DFT results

At the HSE06-D3(BJ)//r²SCAN+rVV10 level, the reaction O-H* + Hf(NMe2)4 → O-Hf(NMe2)3* + HNMe2 (Hf(NMe2)4 = tetrakis(dimethylamido)hafnium) at a full inhibitor layer of isopropanol (bound by iPrOH + OH* → C3H7O* + H2O; 5.0 per nm²) on amorphous HfO2 with 6.7 OH per nm² (1.19 nm² cell) (remark: not checked against measurements; from a constrained structure, not a true saddle; one patch of a glass that a learned potential made) shows a transition-state energy (relative to the separated reactants) of 3.59 eV, an activation barrier (from the adsorbed state) of 4.36 eV and a shift of the transition-state energy by the inhibitor (inhibited less uninhibited surface, each at its best site) of 5.64 eV.

According to rev-vdW-DF2//r²SCAN+rVV10, the reaction [C6H6N]* + CCTBA → [C6H6N]Co2(CO)5(C6H10)* + CO (CCTBA = dicobalt hexacarbonyl tert-butylacetylene) at a full inhibitor layer of aniline (bound by aniline → C6H6N* + ½ H2; 1.9 per nm²) on Ru (0001), bare (1.57 nm² cell) (remark: not checked against measurements; a spectator ligand has slipped on or left its metal) has a reaction energy (from the separated reactants to the adsorbed products) of -1.08 eV and a reaction energy (from the separated reactants to the separated products) of 0.84 eV.

According to transition-state theory on HSE06-D3(BJ)//r²SCAN+rVV10, tris(cyclopentadienyl)lanthanum adsorbed on a full inhibitor layer of (dimethylamino)trimethylsilane (bound by SiMe3(NMe2) + H* → SiC3H9* + C2H7N; 2.8 per nm²) on amorphous SiO<sub>2</sub> with 4.1 OH per 100 Å² of surface (1.45 nm² cell) (remark: not checked against measurements; one patch of a glass that a learned potential made; the slab has a lower form; with estimated vibrations) has a Arrhenius activation energy of molecular desorption (250 °C) of 0.83 eV, a log10 of the rate constant of molecular desorption in s⁻¹ (150 °C) of 7.7, a log10 of the rate constant of molecular desorption in s⁻¹ (250 °C) of 9.6 and a log10 of the rate constant of molecular desorption in s⁻¹ (350 °C) of 10.8.

At the transition-state theory on optB88-vdW//r²SCAN+rVV10 level, the reaction [C4H7O]* + Mo(cht)(CO)3 → [C4H7O]Mo(cht)(CO)2* + CO (Mo(cht)(CO)3 = tricarbonyl(cycloheptatriene)molybdenum) at a full inhibitor layer of butanal (bound by butanal → C4H7O* + ½ H2; 4.0 per nm²), less one molecule per cell, on bare W(110) (1.48 nm² cell, gas at 10 Pa) (remark: not checked against measurements; a spectator ligand has slipped on or left its metal; an unconfirmed saddle; the separated products may be too high; with estimated vibrations) shows a log10 of the net rate per site in s⁻¹, ignoring competing reactions (150 °C) of -8.8, a log10 of the net rate per site in s⁻¹, ignoring competing reactions (250 °C) of -4.6 and a log10 of the net rate per site in s⁻¹, ignoring competing reactions (350 °C) of -1.8.

At the transition-state theory on rev-vdW-DF2//r²SCAN+rVV10 level, H2 adsorbed on a full inhibitor layer of pivalic acid (bound by tBuCOOH → C5H9O2* + ½ H2; 3.9 per nm²) on clean TiN (100) facet (1.78 nm² cell, gas at 10 Pa) (remark: r2SCAN+rVV10 missed its lab check on layers' densities and losses; the reference surface relaxed to a lower form) shows a log10 of the equilibrium fractional coverage by the intact molecule, ignoring reactions (250 °C) of -8.3.

At the rev-vdW-DF2//r²SCAN+rVV10 level, the reaction HfCl4 → HfCl3* + Cl* at a full inhibitor layer of phenylphosphonic acid (bound by PhPO3H2 → PC6H6O3* + ½ H2; 4.7 per nm²) on bare Cu(111) (1.48 nm² cell) (remark: not checked against measurements; the inhibitors move aside, over an unknown barrier; the top may be a constrained point on the way into the layer) shows a transition-state energy (relative to the separated reactants) of 3.22 eV and a shift of the transition-state energy by the inhibitor (inhibited less uninhibited surface, each at its best site) of 3.85 eV.